Computed values

rev-vdW-DF2 gives brookite TiO₂ (remark: not checked against measurements) a free energy of formation at 200 °C from solid titanium and O₂ gas at 1 bar, with harmonic phonons of -2.897 eV/atom, a free energy of formation at 300 °C from solid titanium and O₂ gas at 1 bar, with harmonic phonons of -2.835 eV/atom and a free energy of formation at 400 °C from solid titanium and O₂ gas at 1 bar, with harmonic phonons of -2.773 eV/atom. rev-vdW-DF2 gives (1,5-cyclooctadiene)(ethylcyclopentadienyl)iridium adsorbed on Ir(111), with a quarter layer of O in fcc hollows (2×2) (adsorbed as the whole molecule, 0.98 per square nanometre) (remark: not checked against measurements) an adsorption energy, negative when adsorption is favourable of -1.49 eV. B2GP-PLYP-D3(BJ)//ωB97X-D3(BJ) gives the H-loss channel forming SiClI⁻ in DEA to gaseous SiHClI (remark: not checked against measurements) a minimum energy thermochemically required for the reaction at 0 K of 0.55 eV. PBEsol ΔSCF on r2SCAN+rVV10 geometries gives a C atom (in C4H10AlO; bonded to 3 H and Al) of reacted AlMe2(OiPr) (split into C4H10AlO (on Ru) and CH4 (with H from the slab, with no bond to the surface)) on Ru(0001) with one fcc-bound H atom per top-layer Ru atom (at a coverage of 0.99/nm²) (remark: not checked against measurements; other products may be lower) a C 1s CLS (reference: C bonded to 3 H and Al in gas-phase Al(CH3)2(OiPr), work function φ of the adsorbate-free surface added) of -1.28 eV. HSE06 (relaxed in HSE06) predicts that nitrogen substituting for oxygen in amorphous InGaZnO₄ with a low density of 5.24 g/cm³ (threefold O site in the pristine host, with Ga at 1.82 Å and In at 2.15 and 2.19 Å) (remark: a learned potential made the glass; not checked against measurements, and a related check on crystals missed; one site in one model) has a reaction energy Er for occupying the vacant O site from ½N₂ (charge state going from 0 to -1, electron chemical potential at the CBM, negative if downhill) of 0.50 eV and a reaction energy Er for occupying the vacant O site from ½N₂ (charge state going from +2 to -1, electron chemical potential at the CBM, negative if downhill) of -0.51 eV. r²SCAN gives a Zn atom (neighbours O at 1.95, 1.97, 1.98 and 2.10 Å; nearest metal Zn at 2.69 Å; 5.27 Å from the defect) at an O vacancy (charge +1; the missing O was bonded to 4 Zn; nearest metals Zn at 1.8 Å, Zn at 1.9 Å, Zn at 2.4 Å, Zn at 3.0 Å and Zn at 3.1 Å) in amorphous Ga-Zn-O with Ga:Zn = 1:5 (remark: a learned potential made the glass; this form is never the stable one in HSE06) a s-channel spin population in the atom's projector augmented-wave sphere of 0.002 electrons, a p-projected spin density integrated over the atomic PAW sphere of 0.002 electrons and a d-projected spin population within the atomic PAW sphere of 0.001 electrons. transition-state theory on r2SCAN+rVV10 predicts that one He atom on free-standing monolayer h-BN with a four-atom hole (one N and its three neighbours) whose 6 rim atoms are replaced by O (remark: not checked against measurements; rough, by a factor of ten or more; no tunnelling) has a log10(k/s⁻¹) for crossing the permeation barrier, per pore, from the gas at 1 bar and 25 °C of 5.5, a log10 of the permeation rate prefactor (s⁻¹ per pore, from the gas phase at 1 bar, 25 °C) of 7.0, a log10(k/s⁻¹) for crossing the permeation barrier, per pore, from the gas at 1 bar and 400 °C of 6.5 and a log10 of the permeation rate prefactor (s⁻¹ per pore, from the gas phase at 1 bar, 400 °C) of 7.2. ωB97M-V//ωB97X-D3(BJ) gives NbF₂Cl₂ → NbFCl₂ + F (gas phase) (remark: not checked against measurements) a 0 K bond dissociation energy of 5.53 eV. rev-vdW-DF2 predicts that SiH₃Cl adsorbed on the Si-terminated (111) face of CoSi₂ after preadsorption of 5.4 SiCl species per nm² (supercell area of 1.12 nm²) (remark: this method missed its lab check on clean surfaces) has a surface binding energy of the adsorbate, Eb (negative if bound) of -0.42 eV and an adsorption energy relative to that on the clean surface (positive = destabilized) of -0.13 eV. rev-vdW-DF2//r2SCAN+rVV10 predicts that the reaction HF(g) → HF(surface, split or whole) on initially clean AlN(101̄0) with 9.7 adsorbed HF molecules per nm² (0.93 nm² supercell) (remark: not checked against measurements; a rebuilt layer, which a real surface needn't reach) has an integral reaction energy at this coverage, averaged from zero coverage of -2.60 eV and an incremental reaction energy, averaged from 6.5 per nm² up to this coverage of -0.96 eV. HISS gives a nearest-neighbor Fᵢ–Hᵢ pair in m-HfO₂ (net magnetization 0 μB (q = 0), 1 μB (q = -1)) (remark: one charge is never the lowest (negative U); such values missed their lab check) an optical ionization energy (vertical) for electron detrapping from charge -1 of 1.32 eV. r2SCAN+rVV10 gives a rearranged model of amorphous SiO₂ with OH termination in which chlorine replaces 1.4 OH groups per square nanometer (1.45 nm² supercell) (remark: from a provisional projection; one patch of a glass that a learned potential made) a mean ICOHP per Cl-Si bond, added Cl with 1 Si neighbors of -8.35 eV and a mean ICOBI per Cl–Si bond, added Cl with 1 Si neighbors of 0.92. transition-state theory on optB88-vdW//r2SCAN+rVV10 predicts that HfCl4 adsorbed on a full inhibitor layer of CF3COOH (bound by CF3COOH → C2O2F3* + ½ H2; 6.1 per nm²) on bare Cu(111) (1.48 nm² cell, gas at 10 Pa) (remark: not checked against measurements; with estimated vibrations) has a log10(equilibrium coverage) of the molecularly adsorbed species at 250 °C, as a fraction of sites and with reactions neglected of -8.7. PBEsol on r2SCAN geometries gives an Y atom occupying an Ti site in amorphous Ti₄₂C₁₇N₄₁ (averaged over sites) (remark: not checked against measurements; a learned potential made the glass; some hops differ from the host atom's; some hops end in hardly any well; sites were chosen for an easy hop of the host's atom) an activation energy offset from titanium self-diffusion by vacancy hopping (migration energy difference minus vacancy binding energy) of -1.60 eV. r²SCAN predicts that yttrium-vacancy-assisted migration of yttrium-site boron in C-type Y₂O₃ (path: the lowest for long-range travel, charge -3) (remark: not checked against measurements) has an activation energy for migration of 2.58 eV. HSE06 ΔSCF on r2SCAN geometries gives a Ga atom (neighbours O at 1.84, 1.92 and 1.97 Å; H at 1.52 Å; nearest metal Ga at 2.89 Å; 1.52 Å from the defect) at interstitial H (charge -1; as H on metal; nearest metals Ga at 1.5 Å, Ga at 2.3 Å, Ga at 3.0 Å, Ga at 3.4 Å and Ga at 3.5 Å) in amorphous-phase Ga₂O₃ (remark: not checked against measurements; a learned potential made the glass; usually not the lowest form at this charge; includes a lasting rearrangement of the glass; without the cell's charged background, about 0.2 eV higher per unit of positive charge) a Ga 2p chemical shift in binding energy, referenced to the average of all Ga sites in the defect-free film of -0.19 eV. ωB97M-V/SMD//B3LYP-D4 gives the aqueous cleavage of the Si-O bond of Si(OSi(OH)3)2F-OSi(OH)3 (a cluster model of SiO2) by acid hydrolysis with H3O⁺ (extra explicit waters: 3, etchant: 1 M, mechanism: associative, path: alternative to the lowest found) (remark: this method missed its lab check; probably too high, as the hydronium must stay beside the bond) an overall free-energy barrier ΔG‡ (25 °C, largest climb from the reactants or any earlier minimum) of 95.7 kJ mol⁻¹. LC-ωPBE-D3(BJ)/SMD//B3LYP-D4 gives H₃PO₄ + SiCl(SiH₃)₃ → HCl + Si(SiH₃)₃(OP(O)(OH)₂) in aqueous solution (1 molar in pure water, molecules treated as undissociated, explicit solvent omitted) (remark: checked against only a few measurements) a ΔG at 25 °C of 19.0 kJ mol⁻¹. RPBE//rev-vdW-DF2 gives the reaction CuCl* + Al* → AlCl* + Cu* on Al-terminated θ-CuAl2(001) (remark: this method puts whole depositions too far uphill; the surface itself rearranges) an energy of reaction with all species adsorbed separately of 0.39 eV. LAK on r2SCAN geometries predicts that an O atom (bonded to 3 In and 1 Zn at 2.04 to 2.23 Å) in amorphous In-Ga-Zn oxide (In:Ga:Zn = 2:1:2) (defect-free, quenched sample 2) (remark: such values missed their lab check; a learned potential made the glass) has an oxygen-17 quadrupolar coupling C_Q of 2.79 MHz. B2GP-PLYP-D3(BJ)//ωB97X-D3(BJ) gives the gas-phase dissociation ZnEt2(NMe3) → ZnEt2 + NMe3 (remark: not checked against measurements) a 0 K bond dissociation energy of 0.46 eV. harmonic transition-state theory on rev-vdW-DF2 predicts that the reaction Ta(N(CH3)2)2N* → Ta(N(CH3)2)N* + N(CH3)2* on N-terminated ε-TaN(10-11) (remark: this method missed its lab check on barriers) has a log₁₀ of the forward rate constant kf (s⁻¹) at 200 °C of 2.5, a log₁₀ of the forward rate constant kf (s⁻¹) at 300 °C of 4.3, a log₁₀ of the forward rate constant kf (s⁻¹) at 400 °C of 5.7 and a log10 of the backward rate constant in site⁻¹ s⁻¹ at 300 °C and unit coverages of 6.7. ωB97M(2)//PBE0-D3(BJ) gives the gas-phase reaction SiH3(SiMe3) → SiH3 + SiMe3 a reaction enthalpy for bond cleavage at 298 K of 329.4 kJ mol⁻¹. r2SCAN+rVV10 gives RuAl (110) surface, bare before adsorption, with 4.0 × 10¹⁴ O atoms/cm² adsorbed (1.00 nm² supercell) (remark: from a provisional projection; r2SCAN+rVV10's magnetism here may be an artefact; this coverage is unstable against its neighbours, or a lower structure was missed) a mean O-Ru ICOHP (added O bonded to 2 Al and 2 Ru) of -1.11 eV, a mean O-Ru bond order ICOBI (added O bonded to 2 Al and 2 Ru) of 0.20, a mean O-Al ICOHP (added O bonded to 2 Al and 2 Ru) of -6.08 eV and a mean O-Al bond order ICOBI (added O bonded to 2 Al and 2 Ru) of 0.60. B3LYP-D4/C-PCM predicts that the second intermediate in the aqueous cleavage of the Si-N bond of Si(NH2)3-NHSiH3 (a cluster model of silicon nitride) by H2O2 (keeping its O-O bond) (3 further explicit waters, etchant at 1 mol/L, associative path; at this point: adduct) has a Si–N_LG distance (LG: leaving group) of 2.023 Å, a Si–O distance to the incoming group of 1.698 Å and an angle of the new bond relative to the bond to the leaving group of 91 °. RPBE on r2SCAN geometries predicts that an Rh atom occupying an Ni site in amorphous Ni₅₀Zr₅₀ (averaged over sites) (remark: not checked against measurements; a learned potential made the glass; only 2 sites gave a value) has a substitution energy with bulk Rh and bulk Ni as reference states of -0.67 eV. scalar-relativistic ωB97M-V predicts that an isolated pair of neutral Cr and Os atoms (lowest electronic state found, classical scattering by the repulsive part of the potential, by centre-of-mass energy) (remark: not checked against measurements) has a diffusion cross section at 100 eV of 3.90 Å², a diffusion cross section at 300 eV of 2.61 Å², a diffusion cross section at 1000 eV of 1.53 Å² and a diffusion cross section at 3000 eV of 0.844 Å². LAK on r2SCAN geometries predicts that a Ga atom (neighbours O at 1.81, 1.82 and 1.87 Å; nearest metal Ga at 3.12 Å; 1.87 Å from the defect) at an O vacancy (charge +1; the missing O was bonded to 1 In and 2 Ga; nearest metals Ga at 1.8 Å, Ga at 1.9 Å, In at 2.3 Å, In at 3.5 Å and Ga at 3.6 Å) in amorphous In-Ga-O with In:Ga = 1:1 (remark: not checked against measurements; a learned potential made the glass; the isotropic part lacks core polarization; this form is never the stable one in HSE06) has an isotropic component of the ⁶⁹Ga hyperfine coupling tensor of 494 MHz, a principal value of A(⁶⁹Ga) with the smallest magnitude of 451 MHz, an intermediate-magnitude principal component of the gallium-69 hyperfine interaction of 457 MHz and a ⁶⁹Ga hyperfine coupling Azz (largest-magnitude principal value) of 574 MHz. ωB97M-V/SMD//B3LYP-D4 predicts that TS1 for Si-N cleavage of Si(NH₂)₃-N(CH₃)SiH₃ (SiCN cluster model) by aqueous F⁻ (3 further explicit waters, etchant at 1 mol/L, associative path; at this point: Si-F forms) has a bond order (Wiberg) of the Si–N linkage to the departing fragment of 0.67, a q_IAO(central Si) of 1.72 e, a leaving N atom charge (IAO) of -1.02 e and a Wiberg bond index of the forming Si–F bond of 0.18. LAK on r2SCAN geometries predicts that an In atom (bonded to 6 O; to 5 O without the defect; 3.64 Å from the defect) at an O vacancy (charge +2; the missing O was bonded to 3 In and 1 Zn; nearest metals Zn at 2.5 Å, In at 2.6 Å, In at 2.7 Å, In at 2.7 Å and In at 3.0 Å) in amorphous In-Zn-O with In:Zn = 5:1 (remark: such values missed their lab check, which had only other elements; a learned potential made the glass) has a QCC C_Q for In-115 of 142 MHz. r2SCAN+rVV10 gives wurtzite-type ZnO with magnesium substituted on 33.3% of the cation sites ((0001) film, equibiaxial strain 0%, one SQS realization (Zn₃₂Mg₁₆O₄₈), single polarization domain) (remark: this method missed its lab check) an effective thin-film piezoelectric coefficient d33,f (substrate-clamped, along the surface normal) of 7.34 pm/V. ωB97M-V/SMD//B3LYP-D4 gives Y–O bond cleavage in Y(OH)F(H₂O)-OY(OH)₂(H₂O) (a cluster model of Y₂O₃) by HF₂⁻ in aqueous solution (microsolvated by 3 extra waters, 1 mol/L etchant, metal binds the entering ligand first) (remark: this method missed its lab check; rough, as its top isn't a saddle; the metal has fewer neighbors than in many solids, so may react far more easily than its film; the metal may hold too few waters; ωB97M-V's barriers on metals are below measured ones; forms with a further bridge, which can be much lower, were left out) an overall free-energy barrier ΔG‡ (25 °C, largest climb from the reactants or any earlier minimum) of 45.9 kJ mol⁻¹ and a log10 of the pseudo-first-order Eyring rate constant per bond in s⁻¹ at 25 °C and 1 mol/L etchant of 4.7.